r2SCAN run on monoclinic IrSbP(001) surface in P2_1/c, film 5.8 angstroms in thickness finished: surface energy per unit area = 1.3 J/m²
PBEsol run on hexagonal CrRh2(10-10) surface in P6_3/mmc, film 6.9 angstroms in thickness (remark: doubtful) finished: surface energy per unit area = 2.9 J/m²
SCAN+rVV10 run on Sr4CaO5 in I4/m, (001) surface, 7.6 Å film (remark: doubtful: it includes the strain energy of another functional's geometry) finished: surface energy per unit area = 0.8 J/m²
HSE06 run on tetragonal RuRhPt2Al4(110) surface in P4mm, film 8.7 angstroms in thickness (remark: doubtful: it includes the strain energy of another functional's geometry) finished: surface energy per unit area = 1.6 J/m²
MACE-MPA-0 (machine-learned potential) run on B2 LaAg(110) surface, film 15.9 angstroms in thickness finished: surface energy per unit area = 0.7 J/m²
PBEsol run on tetragonal BaMg2Bi2(101) surface in I4/mmm, film 13.2 angstroms in thickness finished: surface energy per unit area = 0.5 J/m²
PET-OMat-S (machine-learned potential) run on hexagonal PbCdSe2(10-10) surface in P6_3mc, film 11.0 angstroms in thickness finished: surface energy per unit area = 0.1 J/m²
LDA run on monoclinic Rb2ZrCl4Br2(010) surface in C2/m, film 3.6 angstroms in thickness (remark: doubtful: it includes the strain energy of another functional's geometry) finished: surface energy per unit area = 0.1 J/m²
HSE06 run on monoclinic TaTi2Si3(100) surface in P2/m, film 11.2 angstroms in thickness (remark: doubtful: it includes the strain energy of another functional's geometry) finished: surface energy per unit area = 1.9 J/m²
PBEsol run on ScAlTa2O8 in Cmmm, (100) surface, 9.7 Å film finished: surface energy per unit area = 2.4 J/m²
SevenNet-0 (machine-learned potential) run on monoclinic AgInSn3(001) surface in C2/m, film 5.8 angstroms in thickness finished: surface energy per unit area = 0.3 J/m²
HSE06 run on tetragonal Ca4Sn2N(001) surface in I4_1/amd, film 14.3 angstroms in thickness (remark: doubtful: it includes the strain energy of another functional's geometry) finished: surface energy per unit area = 0.6 J/m²
r2SCAN run on tetragonal Hf2Ti2BiSb(100) surface in I4mm, film 5.9 angstroms in thickness (remark: doubtful: the cells may differ in a second way, such as a distortion that only some of them made, so their differences needn't come from the stated change) finished: surface energy per unit area = 1.6 J/m²
LDA run on hexagonal TiNi6Ge6(10-11) surface in P6/mmm, film 7.5 angstroms in thickness (remark: doubtful: it includes the strain energy of another functional's geometry) finished: surface energy per unit area = 1.7 J/m²
r2SCAN run on η-manganese(II) nitride(110) surface, film 4.0 angstroms in thickness (remark: not the ground state) finished: surface energy per unit area = 1.1 J/m²
vdW-DF-cx run on monoclinic ScNi8P2(001) surface in C2/m, film 20.2 angstroms in thickness (remark: doubtful: it includes the strain energy of another functional's geometry) finished: surface energy per unit area = 2.5 J/m²